First-principles data

[GGA-PBEsol] Ge3SSeTe (Cm), (010) surface, 4.0 Å film: calculated minimum direct band gap = 0.941 eV
[r²SCAN] Cd4SSeTe2(11-20) surface (R3m), thickness t = 8.8 Å: electron affinity (EA) = 4.00 eV
[LDA] Pd6InPb (P4/mmm) (remark: doubtful): electronic density of states near the Fermi level (within about 0.4 eV) = 0.524 states/eV per atom
[MACE-MPA-0 (machine-learned potential)] ordered Al0.25In0.75P (P-43m): volume = 25.0 A^3/atom